DFT results

Compound & Symmetry & System & Functional & Remark & Result \\
\hline
tetragonal O2PbSn & No. 129 & sheet, 4-layer-thick film & PBE+D3(BJ) & - & ⟨dNN⟩ 2.278 Å; mean interlayer d-spacing 4.994 Å \\
LiNbO3-type LiO3Ta & - & (11-20)-oriented surface, slab thickness = 10.3 Å & PBEsol & - & ⟨dNN⟩ 1.887 Å; film thickness measured between the outermost atomic centers 9.661 Å; shortest interatomic contact 1.782 Å \\
Ti2VCN2 & P3m1 & (11-20) surface, 5.9 Å film & PBEsol & - & ⟨dNN⟩ 1.963 Å; film thickness measured between the outermost atomic centers 4.499 Å; shortest interatomic contact 1.870 Å \\
GeSiW & - & (001) film, t_film ≈ 12 Å, surface ∥ parent {110}_tet, Pt replacing the outermost Ge & PBEsol & - & ⟨dNN⟩ 2.598 Å; height difference Δz between the highest and lowest atoms 9.638 Å; nearest-neighbour separation between a substitutional atom and the host film 2.669 Å \\
rammelsbergite (As2Ni) & - & (100)-oriented surface, slab thickness = 7.0 Å & PBEsol & - & ⟨dNN⟩ 2.276 Å; film thickness measured between the outermost atomic centers 6.605 Å; shortest interatomic contact 2.247 Å \\
C49 Si2Ti & No. 63 & (001)-oriented surface, slab thickness = 3.6 Å & PBEsol & - & ⟨dNN⟩ 2.446 Å; film thickness measured between the outermost atomic centers 1.977 Å; shortest interatomic contact 2.365 Å \\
NiPS2Se & - & sheet & PBE & not the ground state & ⟨dNN⟩ 2.171 Å; height difference Δz between the highest and lowest atoms 3.290 Å; a-axis length 5.929 Å; unit-cell edge length b 10.35 Å; mean nearest-neighbor distance dNN(S) 2.069 Å; mean nearest-neighbor distance dNN(Se) 2.224 Å \\
Au2Nb3 & - & (001) film, around 8 angstroms thick, outermost gold swapped out for zinc & PBEsol & - & ⟨dNN⟩ 2.781 Å; height difference Δz between the highest and lowest atoms 5.796 Å; nearest-neighbour separation between a substitutional atom and the host film 2.775 Å \\
O5V2 & - & (010) film, around 12 angstroms thick, outermost oxygen swapped out for sulfur & PBEsol & - & ⟨dNN⟩ 1.742 Å; height difference Δz between the highest and lowest atoms 11.53 Å; nearest-neighbour separation between a substitutional atom and the host film 2.220 Å \\
orthorhombic Ga2SSe & No. 31 & (100)-oriented surface, slab thickness = 9.3 Å & r²SCAN & - & ⟨dNN⟩ 2.313 Å; film thickness measured between the outermost atomic centers 8.126 Å \\
MoCrSi2 & P21 & (001) surface, 14.1 Å film & PBEsol & doubtful & ⟨dNN⟩ 2.379 Å; film thickness measured between the outermost atomic centers 12.37 Å; shortest interatomic contact 2.318 Å \\
trigonal CoNi2Si6 & No. 164 & (10-10)-oriented surface, slab thickness = 13.2 Å & PBE & - & ⟨dNN⟩ 2.302 Å; film thickness measured between the outermost atomic centers 12.03 Å; shortest interatomic contact 2.237 Å \\
rock-salt ZrN & Fm-3m & (001) surface, 13.8 Å film & PBE & - & ⟨dNN⟩ 2.238 Å; film thickness measured between the outermost atomic centers 11.57 Å; shortest interatomic contact 2.139 Å \\
orthorhombic AlLaNiSb & No. 31 & (100)-oriented surface, slab thickness = 4.2 Å & PBE & - & ⟨dNN⟩ 2.523 Å; film thickness measured between the outermost atomic centers 3.267 Å; shortest interatomic contact 2.402 Å \\
monoclinic Co4Fe2Ni & No. 12 & (100)-oriented surface, slab thickness = 5.0 Å & PBEsol & - & ⟨dNN⟩ 2.386 Å; film thickness measured between the outermost atomic centers 4.071 Å; shortest interatomic contact 2.372 Å \\
WMoO6 & Amm2 & - & PBEsol & doubtful & ⟨dNN⟩ 1.781 Å \\
1T-PtSe2 & No. 164 & sheet, 2-layer-thick film & PBE+D3(BJ) & - & ⟨dNN⟩ 2.518 Å; height difference Δz between the highest and lowest atoms 7.603 Å; mean interlayer d-spacing 4.979 Å \\
L10 CuNi & No. 123 & (110)-oriented surface, slab thickness = 3.4 Å & LDA & - & ⟨dNN⟩ 2.357 Å; film thickness measured between the outermost atomic centers 1.731 Å; shortest interatomic contact 2.315 Å \\
monoclinic As2AuCoS2 & No. 4 & (100)-oriented surface, slab thickness = 17.6 Å & PBE & - & ⟨dNN⟩ 2.350 Å; film thickness measured between the outermost atomic centers 16.14 Å; shortest interatomic contact 2.201 Å \\
monoclinic AlB5N6 & No. 8 & sheet, 2-layer-thick film & rev-vdW-DF2 & - & ⟨dNN⟩ 1.489 Å; height difference Δz between the highest and lowest atoms 9.671 Å; mean interlayer d-spacing 6.438 Å \\
rhombohedral CSi3 & No. 160 & (11-20)-oriented surface, slab thickness = 6.7 Å & PBEsol & - & ⟨dNN⟩ 1.986 Å; film thickness measured between the outermost atomic centers 6.454 Å; shortest interatomic contact 1.830 Å \\
orthorhombic MoN2W & No. 44 & (100)-oriented surface, slab thickness = 4.3 Å & PBEsol & - & ⟨dNN⟩ 2.075 Å; film thickness measured between the outermost atomic centers 2.705 Å; shortest interatomic contact 2.032 Å \\
CoCuSi2 & - & (010) film, roughly 12 angstroms thick, using the ordered phase's crystallographic axes, outermost copper atoms replaced by palladium & PBE & - & ⟨dNN⟩ 2.314 Å; height difference Δz between the highest and lowest atoms 10.70 Å; nearest-neighbour separation between a substitutional atom and the host film 2.388 Å \\
orthorhombic GeSc2SeTe3 & No. 44 & (100)-oriented surface, slab thickness = 8.7 Å & PBE & - & ⟨dNN⟩ 2.722 Å; film thickness measured between the outermost atomic centers 6.622 Å; shortest interatomic contact 2.552 Å \\
trigonal CGe2Si & No. 156 & (11-20)-oriented surface, slab thickness = 5.4 Å & PBE & - & ⟨dNN⟩ 2.083 Å; film thickness measured between the outermost atomic centers 4.598 Å; shortest interatomic contact 1.911 Å \\
monoclinic C6Ta4TiW & No. 12 & (010)-oriented surface, slab thickness = 14.1 Å & PBE & - & ⟨dNN⟩ 2.162 Å; film thickness measured between the outermost atomic centers 12.59 Å; shortest interatomic contact 2.085 Å \\
trigonal SSeTeZn3 & No. 156 & (11-20)-oriented surface, slab thickness = 4.1 Å & PBE & - & ⟨dNN⟩ 2.371 Å; film thickness measured between the outermost atomic centers 2.918 Å; shortest interatomic contact 2.270 Å \\
tetragonal CoNiPtRu & No. 99 & (110)-oriented surface, slab thickness = 5.6 Å & PBEsol & - & ⟨dNN⟩ 2.491 Å; film thickness measured between the outermost atomic centers 3.766 Å; shortest interatomic contact 2.436 Å \\
tetragonal CaN2 & No. 139 & (100)-oriented surface, slab thickness = 5.3 Å & PBEsol & - & ⟨dNN⟩ 1.616 Å; film thickness measured between the outermost atomic centers 3.781 Å; shortest interatomic contact 1.197 Å \\
NbMoCr2N2 & P4mm & (110) surface, 8.5 Å film & PBE & doubtful & ⟨dNN⟩ 2.009 Å; film thickness measured between the outermost atomic centers 6.886 Å; shortest interatomic contact 1.925 Å \\
rhombohedral GaInSe2 & No. 160 & sheet, 2-layer-thick film & PBE+D3(BJ) & - & ⟨dNN⟩ 2.573 Å; height difference Δz between the highest and lowest atoms 13.28 Å; mean interlayer d-spacing 8.153 Å \\
orthorhombic BrIIn2 & No. 38 & sheet, 1-layer & rev-vdW-DF2 & - & ⟨dNN⟩ 3.114 Å; height difference Δz between the highest and lowest atoms 3.548 Å; a-axis length 4.746 Å \\